- indium arsenide, Sn replacing As (Sn(As)), defect charge +1, spin magnetic moment 2 μ_B: HSE06 (remark: rough, as its electronic state depends on the k-points) shortest Sn–In interatomic distance 2.79 angstrom, bond-stretching force constant k between Sn and its nearest In neighbor 5.7 eV/Å², d(Sn–In) for the 2nd–4th nearest In atoms 2.82 angstrom, Sn–In stretching force constant for the 2nd to 4th nearest In atoms 3.6 eV/Å²